First-principles data

1. triclinic NaSbBr$_{3}$F [P$\bar{1}$]: r2SCAN meta-GGA ion-clamped dielectric constant (r²SCAN) 3.70